First-principles data

| Crystal | Symmetry | System | Method | Remark | Result |
|---|---|---|---|---|---|
| hexagonal zirconium copper antimonide (Zr$_{6}$CuSb$_{2}$) | P$\bar{6}$2m | - | DFT (LDA) | - | N(E) within ~0.4 eV of E$_{F}$ 0.900 states/eV per atom |
| triclinic InSrBF$_{6}$ | P1 | two-dimensional structure, 2-layer stack | rVV10 | - | energy of cleavage 0.29 J/m^2 |
| tetragonal palladium copper antimonide (Pd$_{5}$Cu$_{2}$Sb) | I4/mmm | (100)-oriented surface, 10.1 Å thick film | DFT-r2SCAN | - | average nearest-neighbor distance 2.608 Å; film thickness measured between the outermost atomic centers 8.110 Å; minimum interatomic distance 2.537 Å |
| Ir7Co | Fm-3m | Pd substituting for Co, 1 in 4 | DFT-HSE06 | doubtful | net spin magnetic moment per cell 10.95 Bohr magnetons |
| NiBaO2 | Cmcm, orthorhombic | selenium substitutional on nickel (Se_Ni), site fraction 1/8 | DFT-r2SCAN | - | calculated widest band gap in the vicinity of the Fermi level 0.933 eV; calculated E$_{LUMO}$ − E$_{HOMO}$ 0.933 eV |
| tetragonal Ir$_{3}$RhCo$_{4}$Al$_{8}$ intermetallic | P4/mmm | - | DFT-PBEsol | - | net magnetization 0.04 Bohr magnetons per atom |
| hafnium titanium telluride (HfTi$_{2}$Te$_{6}$) | - | two-dimensional structure | HLE17 | doubtful | vacuum work function 6.09 eV |
| trigonal InSrGeH | P3m1 | Bi-for-Ge substitution, substitution level 1/9 | DFT-r2SCAN | - | calculated widest band gap in the vicinity of the Fermi level 0.712 eV; calculated E$_{LUMO}$ − E$_{HOMO}$ 0.000 eV |
| cubic Ti$_{6}$SnPb intermetallic | F4$_{1}$32 | - | DFT-HSE06 | - | N(E) within ~0.4 eV of E$_{F}$ 0.967 states/eV per atom |
| trigonal hafnium niobium sulfide (Hf$_{3}$NbS$_{8}$) | P$\bar{3}$m1 | As-for-S substitution (site 3 of 4), substitution level 1/24 | optB88-vdW | doubtful: it includes the strain energy of another functional's geometry | substitution energy 3.01 eV |
| tetragonal ordered InAs$_{0.75}$Sb$_{0.25}$ | I$\bar{4}$2m | Sn-for-As substitution (site 2 of 2), substitution level 1/12 | DFT-HSE06 | doubtful | net spin magnetic moment per cell 1 Bohr magnetons |
| trigonal cesium manganese vanadium chloride (CsMnVCl$_{6}$) | P312 | neutral Cs interstitial, periodic cell with 27 atoms | r²SCAN+rVV10 | - | N(E) within ~0.4 eV of E$_{F}$ 0.188 states/eV per atom; near-E$_{F}$ spin polarization 100 %; net spin magnetic moment per cell 22 Bohr magnetons; largest atomic spin magnetic moment 4.580 Bohr magnetons |
| Ta2WCu | P4/mmm | (110) surface, 11.5 Å film | DFT-HSE06 | - | calculated E$_{g}$ 0.00 eV |
| monoclinic Al$_{4}$GaInSc$_{6}$N$_{12}$ | Cm | - | MACE-MPA-0 (machine-learned potential) | - | shear modulus (VRH average) 54.46 GPa; Young's modulus E in the Hill approximation 145.8 GPa; highest Gamma-point phonon wavenumber of the calculated cell 721.3 1/cm; mixing enthalpy with respect to P3m1 Sc$_{3}$GaAl$_{2}$N$_{6}$ and P3m1 Sc$_{3}$InAl$_{2}$N$_{6}$ -3.845 meV per atom; Poisson's ratio ν$_{H}$ in the Hill approximation 0.339; longitudinal acoustic velocity (polycrystalline average) 7.596 km s⁻¹ |
| tetragonal tantalum boride (Ta$_{3}$B$_{2}$) | P4/mbm | Au-for-Ta substitution (12-fold site), substitution level 1/18 | DFT-PBEsol | - | N(E) within ~0.4 eV of E$_{F}$ 0.296 states/eV per atom |
| Hf6Sn2Ge | P-62m | (10-10) surface, 13.1 Å film | DFT-r2SCAN | - | vacuum work function 4.02 eV |
| LuSi2TaO8 | I-4m2 | neutral O vacancy (site 1 of 2), 36-atom cell, from the pure elements | DFT-r2SCAN | - | energy of formation 6.12 eV |
| Zr5Sn3C | P63/mcm | - | DFT-HSE06 | - | N(E) within ~0.4 eV of E$_{F}$ 0.449 states/eV per atom |
| (001)-oriented BaSnF6 surface | No. 225 | 13.6 Å thick | DFT-HSE06 | - | calculated E$_{g}$ 7.51 eV |
| LaGa6 | P4/nbm | (101) surface, 11.8 Å film | DFT-PBEsol | - | vacuum work function 4.21 eV |
| monoclinic InPd$_{2}$SnBi intermetallic | C2/m | - | optB88-vdW | - | enthalpy of formation -0.28 eV per atom |
| hexagonal barium chromium sulfide (BaCrS$_{3}$) | P6$_{3}$/mmc | - | SevenNet-l3i5 (machine-learned potential) | - | enthalpy of formation -1.21 eV per atom |
| tetragonal titanium tungsten nitride (TiWN) | I4$_{1}$md | - | DFT-r2SCAN | - | enthalpy of formation -0.84 eV per atom |
| monoclinic ordered Al$_{0.25}$In$_{0.25}$Ga$_{0.5}$P$_{0.25}$Sb$_{0.75}$ | Pm | - | DFT-r2SCAN | - | enthalpy of formation -0.24 eV per atom |
| tetragonal barium cobalt zinc nitride (Ba$_{2}$CoZnN) | P4/mmm | Ga-for-Co substitution, substitution level 1/6 | DFT-PBEsol | - | N(E) within ~0.4 eV of E$_{F}$ 0.621 states/eV per atom |
| tetragonal iron aluminum silicide (FeAl$_{3}$Si$_{2}$) | I4cm | neutral missing Al atom (9-fold site), periodic cell with 24 atoms | mBEEF | - | N(E) within ~0.4 eV of E$_{F}$ 0.300 states/eV per atom |
| tetragonal Ti$_{6}$FeCo$_{3}$Zn$_{2}$ intermetallic | I4mm | - | DFT-r2SCAN | doubtful | net magnetization 0.24 Bohr magnetons per atom |
| tetragonal Mn$_{3}$Fe$_{3}$Co$_{2}$Ni$_{2}$ intermetallic | P4mm | Cu-for-Ni substitution (site 1 of 2), doped with 25% copper | DFT-PBEsol | doubtful | N(E) within ~0.4 eV of E$_{F}$ 1.306 states/eV per atom; near-E$_{F}$ spin polarization 10.51 %; net spin magnetic moment per cell 17.6 Bohr magnetons; largest atomic spin magnetic moment 2.351 Bohr magnetons |
| orthorhombic strontium calcium tungsten nitride (Sr$_{2}$CaWN$_{4}$) | Pmn2$_{1}$ | neutral missing N atom (site 1 of 3), periodic cell with 32 atoms | DFT-HSE06 | - | average outward breathing displacement of the defect's nearest neighbours 0.269 Å; maximum atomic displacement in the host lattice 0.274 Å |
| pyrite-type IrO$_{2}$ | - | Cd-for-Ir substitution, doped with 25% cadmium | DFT-r2SCAN | - | lattice constant a 5.010 Å; mean dopant-site bond length (CN = 6) 2.289 Å; lattice volume change on a per-atom basis 7.797 % |
| orthorhombic TiTaNb$_{6}$ intermetallic | Amm2 | Zr-for-Nb substitution (site 2 of 4), substitution level 1/24 | r²SCAN+rVV10 | - | substitution energy 0.42 eV |
| TaCsP2O8 | C2/m, monoclinic | neutral cesium vacancy defect (Vac_Cs), 48-atom cell, chemical potentials of the pure elements | DFT-r2SCAN | - | energy of formation 6.74 eV |